[r2SCAN+rVV10] La,V co-doped antipolar orthorhombic Pbca HfO2 with 9.38% La and 9.38% V on the cation sites, stress-free, one quasi-random Hf26La3V3O64 cell (remark: not checked against measurements): shortest edge of the pseudocubic cell = 5.027 Å, middle edge of the pseudocubic cell = 5.086 Å, longest edge of the pseudocubic cell = 5.243 Å
[DFT (LDA)] P42/nmc tetragonal ZrO2, Ho on 6.25% of cation sites, compensating O vacancies on 1.56% of O sites, stress-free, one quasi-random Zr30Ho2O63 cell (remark: not checked against measurements): shortest edge of the pseudocubic cell = 5.045 Å, middle edge of the pseudocubic cell = 5.053 Å, longest edge of the pseudocubic cell = 5.096 Å
[DFT-PBEsol] tetragonal (P42/nmc) Hf0.5Zr0.5O2 with Tb on 18.8% of the cation sites and compensating vacancies on 4.69% of the O sites, stress-free, one quasi-random Hf13Zr13Tb6O61 cell (remark: not checked against measurements; the tetragonal cell is distorted, and is tetragonal only on average; nearer to cubic than to tetragonal): shortest edge of the pseudocubic cell = 5.126 Å, middle edge of the pseudocubic cell = 5.135 Å, longest edge of the pseudocubic cell = 5.136 Å
[r2SCAN+rVV10] antipolar orthorhombic (Pbca) HfO2 with Sc on 6.25% of the cation sites and H on 3.12% of the anion sites, stress-free, one quasi-random Hf30Sc2O62H2 cell (remark: not checked against measurements): shortest edge of the pseudocubic cell = 4.989 Å, middle edge of the pseudocubic cell = 5.052 Å, longest edge of the pseudocubic cell = 5.211 Å
[DFT-r2SCAN] polar orthorhombic (Pca21) Hf0.5Zr0.5O2 with Ce on 12.5% of the cation sites, clamped to the polar phase's (001) plane at -2% biaxial strain, in its own lowest orientation, one quasi-random Hf14Zr14Ce4O64 cell (remark: not checked against measurements): shortest edge of the pseudocubic cell = 5.003 Å, middle edge of the pseudocubic cell = 5.199 Å, longest edge of the pseudocubic cell = 5.329 Å
[r2SCAN+rVV10] Al,W co-doped antipolar orthorhombic Pbca ZrO2 with 12.5% Al and 6.25% W on the cation sites, stress-free, one quasi-random Zr26Al4W2O64 cell (remark: not checked against measurements): shortest edge of the pseudocubic cell = 4.974 Å, middle edge of the pseudocubic cell = 5.040 Å, longest edge of the pseudocubic cell = 5.201 Å
[r2SCAN+rVV10] tetragonal (P42/nmc) HfO2 co-doped with 6.25 at.% Sr and 12.5 at.% Nb (cation basis), stress-free, one quasi-random Hf26Nb4Sr2O64 cell (remark: not checked against measurements; the tetragonal cell is distorted, and is tetragonal only on average): shortest edge of the pseudocubic cell = 5.067 Å, middle edge of the pseudocubic cell = 5.092 Å, longest edge of the pseudocubic cell = 5.290 Å
[r2SCAN+rVV10] P42/nmc tetragonal ZrO2, Tb on 18.8% of cation sites, compensating O vacancies on 4.69% of O sites, stress-free, one quasi-random Zr26Tb6O61 cell (remark: not checked against measurements; nearer to cubic than to tetragonal): shortest edge of the pseudocubic cell = 5.149 Å, middle edge of the pseudocubic cell = 5.155 Å, longest edge of the pseudocubic cell = 5.157 Å
[r2SCAN+rVV10] antipolar o-HfO2 (Pbca) with 6.25% Mg cation substitution compensated by 3.12% vacancies on the O sublattice, clamped to the polar phase's (111) plane at 0% biaxial strain, in its own lowest orientation, one quasi-random Hf30Mg2O62 cell (remark: not checked against measurements): shortest edge of the pseudocubic cell = 5.011 Å, middle edge of the pseudocubic cell = 5.072 Å, longest edge of the pseudocubic cell = 5.199 Å
[DFT-PBEsol] monoclinic P21/c Hf0.25Zr0.75O2 with 3.12% cation-site Ba doping and 1.56% of O sites vacant for charge compensation, stress-free, one quasi-random Zr24Hf7BaO63 cell (remark: not checked against measurements): shortest edge of the pseudocubic cell = 5.120 Å, middle edge of the pseudocubic cell = 5.231 Å, longest edge of the pseudocubic cell = 5.294 Å
[DFT (LDA)] ZrO2 (monoclinic, P21/c) with anion-site fractions of 1.56% N and 1.56% H, stress-free, Zr32O62NH cell (remark: not checked against measurements): shortest edge of the pseudocubic cell = 5.093 Å, middle edge of the pseudocubic cell = 5.173 Å, longest edge of the pseudocubic cell = 5.251 Å
[DFT-PBEsol] Sc,P co-doped antipolar orthorhombic Pbca Hf0.5Zr0.5O2 with 9.38% Sc and 9.38% P on the cation sites, stress-free, one quasi-random Hf13Zr13Sc3P3O64 cell (remark: not checked against measurements): shortest edge of the pseudocubic cell = 4.973 Å, middle edge of the pseudocubic cell = 5.080 Å, longest edge of the pseudocubic cell = 5.225 Å
[DFT-HSE06] Hf0.25Zr0.75O2 in the tetragonal P42/nmc phase with 6.25% silicon substitution on the cation sublattice, stress-free, one quasi-random Zr23Hf7Si2O64 cell (remark: not checked against measurements; the tetragonal cell is distorted, and is tetragonal only on average): shortest edge of the pseudocubic cell = 5.050 Å, middle edge of the pseudocubic cell = 5.065 Å, longest edge of the pseudocubic cell = 5.212 Å
[r2SCAN+rVV10] tetragonal (P42/nmc) Hf0.5Zr0.5O2 co-doped with 6.25 at.% Mg and 6.25 at.% W (cation basis), stress-free, one quasi-random Hf14Zr14Mg2W2O64 cell (remark: not checked against measurements; the tetragonal cell is distorted, and is tetragonal only on average): shortest edge of the pseudocubic cell = 5.055 Å, middle edge of the pseudocubic cell = 5.064 Å, longest edge of the pseudocubic cell = 5.240 Å
[DFT-r2SCAN] antipolar o-ZrO2 (Pbca) with 6.25% Ga cation substitution compensated by 1.56% vacancies on the O sublattice, clamped to the polar phase's (111) plane at +3% biaxial strain, in its own lowest orientation, one quasi-random Zr30Ga2O63 cell (remark: not checked against measurements): shortest edge of the pseudocubic cell = 5.113 Å, middle edge of the pseudocubic cell = 5.154 Å, longest edge of the pseudocubic cell = 5.305 Å
[DFT-PBEsol] Sn:ZrO2 in the antipolar Pbca phase, 6.25 cation% Sn, clamped to the polar phase's (001) plane at -2% biaxial strain, in its own lowest orientation, one quasi-random Zr30Sn2O64 cell (remark: not checked against measurements): shortest edge of the pseudocubic cell = 4.947 Å, middle edge of the pseudocubic cell = 5.158 Å, longest edge of the pseudocubic cell = 5.250 Å
[r2SCAN+rVV10] Al/V co-doped orthorhombic Pbcn HfO2 with 9.38% Al and 9.38% V on the cation sites, stress-free, one quasi-random Hf26Al3V3O64 cell (remark: not checked against measurements): shortest edge of the pseudocubic cell = 4.827 Å, middle edge of the pseudocubic cell = 5.109 Å, longest edge of the pseudocubic cell = 5.645 Å
[DFT (LDA)] P42/nmc tetragonal Hf0.5Zr0.5O2, Li on 6.25% of cation sites, compensating O vacancies on 4.69% of O sites, stress-free, one quasi-random Hf15Zr15Li2O61 cell (remark: not checked against measurements; the tetragonal cell is distorted, and is tetragonal only on average; nearer to cubic than to tetragonal): shortest edge of the pseudocubic cell = 5.040 Å, middle edge of the pseudocubic cell = 5.047 Å, longest edge of the pseudocubic cell = 5.071 Å
[r2SCAN+rVV10] La/Nb co-doped orthorhombic Pbcn HfO2 with 6.25% La and 6.25% Nb on the cation sites, clamped to the polar phase's (001) plane at 0% biaxial strain, in its own lowest orientation, one quasi-random Hf28La2Nb2O64 cell (remark: not checked against measurements): shortest edge of the pseudocubic cell = 5.058 Å, middle edge of the pseudocubic cell = 5.257 Å, longest edge of the pseudocubic cell = 5.599 Å
[r2SCAN+rVV10] monoclinic (P21/c) ZrO2 with Zn on 6.25% of the cation sites and Mo on 6.25% of the cation sites, stress-free, one quasi-random Zr28Zn2Mo2O64 cell (remark: not checked against measurements): shortest edge of the pseudocubic cell = 5.106 Å, middle edge of the pseudocubic cell = 5.211 Å, longest edge of the pseudocubic cell = 5.270 Å
[DFT (LDA)] antipolar orthorhombic (Pbca) ZrO2 with Ce on 12.5% of the cation sites, clamped to the polar phase's (111) plane at 0% biaxial strain, in its own lowest orientation, one quasi-random Zr28Ce4O64 cell (remark: not checked against measurements): shortest edge of the pseudocubic cell = 5.059 Å, middle edge of the pseudocubic cell = 5.092 Å, longest edge of the pseudocubic cell = 5.239 Å
[r2SCAN+rVV10] tetragonal (P42/nmc) ZrO2 co-doped with 6.25 at.% Sr and 12.5 at.% Ta (cation basis), stress-free, one quasi-random Zr26Ta4Sr2O64 cell (remark: not checked against measurements; the tetragonal cell is distorted, and is tetragonal only on average): shortest edge of the pseudocubic cell = 5.096 Å, middle edge of the pseudocubic cell = 5.121 Å, longest edge of the pseudocubic cell = 5.314 Å